DFT results

r²SCAN with HSE06 band edges gives Al on Ge's site in BaGeOF4 in Pbcm (remark: further charges may be stable) a trap level E_t − E_v (0/-1) of 2.12 eV and a trap depth E_c − E_t (0/-1) of 4.15 eV.
r²SCAN with HSE06 band edges predicts that F on O's site in quartz-type BAsO4 in P3121 (site 6c at 0.08 0.69 0.78, in the growth that favours it most) has a defect formation energy at mid-gap of 1.27 eV.
r2SCAN predicts that the (100) surface of NiTlO₃ in Pnma, orthorhombic (top layer 2 O, then TlO) has a mean in-plane tensile surface stress of 2.0 N/m.
r2SCAN gives the (111) surface of Pb₃Ca in Pm3̄m, cubic (top layer Pb3Ca, then Pb3Ca) a mean in-plane tensile surface stress of 0.7 N/m.
r²SCAN+rVV10 with HSE06 band edges predicts that a native selenium interstitial (Seᵢ) in SnSiSe₃ in P2₁/c, monoclinic (in the growth regime where the defect forms most readily) has a defect formation energy of the +2 charge state for E_F at the valence band edge of 0.36 eV, a defect formation energy of the +1 charge state for E_F at the valence band edge of 0.76 eV, a defect formation energy of the 0 charge state for E_F at the valence band edge of 1.28 eV and a defect formation energy of the -2 charge state for E_F at the valence band edge of 3.12 eV.
r2SCAN gives a dilute Sb dopant in AlNb₄C₃ in P6₃/mmc, hexagonal (remark: it replaces Al; with a chemical potential of -0.49 eV for the replaced atom) an enthalpy of dissolution of the solute from its elemental form of 0.34 eV.
r2SCAN gives the (0001) surface of Al₅Ba₃ in P6₃/mmc, hexagonal (top layer Ba, then Al) a vacuum work function of 2.21 eV.
r2SCAN gives a dilute Si dopant in Al₈Mn₄Ho in I4/mmm, tetragonal (remark: it replaces Al) an enthalpy of solution at saturation of 0.21 eV and a misfit volume ΔV of -4.6 Å³ per solute atom.
r²SCAN+rVV10 with HSE06 band edges gives S vacancy in Ba3Sb2S7 in C2/c (site 8f at 0.05 0.25 0.18, in the growth that favours it most) (remark: further charges may be stable) a defect formation energy of the 0 charge state for E_F at the valence band edge of 0.00 eV and a defect formation energy of the -2 charge state for E_F at the valence band edge of 2.82 eV.
r²SCAN with HSE06 band edges gives interstitial H in GaAlP2 in P-4m2 (in the growth that favours it most) a defect formation energy at mid-gap of 2.20 eV.
r2SCAN predicts that the (110) surface of CoSmSi₂ in Cmcm, orthorhombic (top layer Sm, then Si) has an E_surf of 1.61 J/m^2.
HSE06 gives C on P's site in Zn2SnSiP4 in I-4 a trap level E_t − E_v (0/-1) of 0.04 eV and a trap depth E_c − E_t (0/-1) of 1.91 eV.
r²SCAN with HSE06 band edges predicts that S vacancy in Cu2HgSiSe2S2 in Fmm2 (in the growth that favours it most) has a defect formation energy at mid-gap of 1.08 eV.
r²SCAN+rVV10 gives the (102) surface of ordered Mg₀.₂₅Cd₀.₇₅Te in I4̄2m, tetragonal (top layer MgCd₃Te₄, then MgCd₃Te₄) a computed E_g,surf of 1.64 eV.
r²SCAN+rVV10 with HSE06 band edges predicts that a vacant antimony site (VSb) in hexagonal Ge₂Sb₂Te₅ in P3̄m1, trigonal (in the growth regime where the defect forms most readily) has a defect formation energy of the 0 charge state for E_F at the valence band edge of -0.01 eV, a defect formation energy of the -1 charge state for E_F at the valence band edge of -0.01 eV, a defect formation energy of the -2 charge state for E_F at the valence band edge of 0.00 eV and a defect formation energy of the -3 charge state for E_F at the valence band edge of 0.01 eV.
r2SCAN gives the (101) surface of GaNi₆W in P4/mmm, tetragonal (top layer NiGa, then 2 Ni) a vacuum work function of 4.43 eV.
r²SCAN with HSE06 band edges predicts that the tungsten interstitial (Wᵢ) in wurtzite AlN in P6₃mc, hexagonal (remark: further charges may be stable) has a no-phonon line energy for hole trapping by the defect in charge state +1 of 3.02 eV, a lattice relaxation energy for hole capture by the +1 charge state of 0.65 eV, a ⟨ħω⟩ (h⁺ capture, initial q = +1) of 87 meV, a classical barrier height E_b for nonradiative h⁺ capture at q = +1 of 2.16 eV, an E_em (radiative h⁺ capture, initial charge +1) of 2.37 eV and a PL FWHM (300 K, hole capture, initial charge +1) of 0.58 eV.
r²SCAN+rVV10 with HSE06 band edges predicts that Rh on Mo's site in 2H-MoS2 in P63/mmc (in the growth that favours it most) has a defect formation energy of the +1 charge state for E_F at the valence band edge of 2.51 eV, a defect formation energy of the 0 charge state for E_F at the valence band edge of 2.86 eV, a defect formation energy of the -1 charge state for E_F at the valence band edge of 3.63 eV, a defect formation energy of the -2 charge state for E_F at the valence band edge of 5.03 eV and a defect formation energy of the -3 charge state for E_F at the valence band edge of 6.91 eV.
r²SCAN+rVV10 with HSE06 band edges predicts that Si vacancy in AlSiSe3 in P-31m (in the growth that favours it most) (remark: further charges may be stable) has a defect formation energy of the 0 charge state for E_F at the valence band edge of 1.71 eV, a defect formation energy of the -1 charge state for E_F at the valence band edge of 3.02 eV and a defect formation energy of the -2 charge state for E_F at the valence band edge of 4.21 eV.
r²SCAN+rVV10 gives the (001) surface of AgCsO in I4/mmm, tetragonal (top layer AgCsO, then AgCsO) a computed E_g,surf of 1.57 eV.
r2SCAN gives the (101) surface of ZnAu₂CuMg₂Sc₂ in P4̄m2, tetragonal (top layer CuZn, then 2 Sc) a vacuum work function of 3.85 eV.
r²SCAN+rVV10 predicts that the (112̄6) surface of BiGeTe₃ in P3̄1m, trigonal (top layer 1.5 Te (out of BiGeTe₃), then Ge₀.₅Te₁.₅ (out of BiGeTe₃), BiGe₀.₅Te₁.₅ (out of BiGeTe₃), BiGeTe₁.₅ (out of BiGeTe₃) and BiGeTe₃) has a mean in-plane tensile surface stress of 0.1 N/m.
r2SCAN predicts that a neutral N vacancy in ZnAlON in Pmc21 (N-rich) has an unrelaxed defect formation energy of 4.54 eV.
r2SCAN predicts that the (100) surface of BaMg2F6 in P4/mmm (ending in half a plane of BaF2 over Mg2F4) has an E_surf of 0.54 J/m^2.
r2SCAN predicts that the (101̄1) surface of Sr₃As₂O₈ in R3̄m, rhombohedral (top layer a half-occupied layer of Sr, then Sr and O) has a Sr surface-atom displacement along the outward normal, referenced to the slab center of -0.57 angstrom.
r2SCAN predicts that the (110) surface of B1 YS (top layer a half-occupied layer of YS, then YS) has an Y surface-atom displacement along the outward normal, referenced to the slab center of -0.31 angstrom and a S surface-atom displacement along the outward normal, referenced to the slab center of 0.07 angstrom.
r2SCAN gives the (112) surface of Al₄Ba in I4/mmm, tetragonal (top layer Al, then BaAl₂) a mean in-plane tensile surface stress of 1.3 N/m.
r²SCAN with HSE06 band edges predicts that aluminum-site titanium (TiAl) in kyanite (Al₂SiO₅) (site multiplicity 2, Wyckoff letter i, coordinates 0.45, 0.7, 0.7) has an unpaired electron count at charge +1 of 0.00, an unpaired electron count at charge 0 of 1 and an unpaired electron count at charge -1 of 2.
r2SCAN gives the (10-10) surface of SmPdSb in P63/mmc (ending in half a plane of Sm over PdSb) a vacuum work function of 2.18 eV.
r²SCAN+rVV10 gives the (023) surface of Bi₄Ni₂Mg in Cmcm, orthorhombic (top layer Bi, then Bi, MgBi, Ni and NiBi) a Bi surface-atom displacement along the outward normal, referenced to the slab center of -0.23 angstrom.
r2SCAN gives the (100) surface of tetragonal β-Bi₂O₃ (top layer O, then Bi and O, from the bulk band edges) a VBM depth below vacuum of 5.77 eV.
r²SCAN+rVV10 predicts that the (010) surface of Cd(H₂PO₃)₂·H₂O in P1̄, triclinic (top layer H, then O) has a computed E_g,surf of 5.29 eV.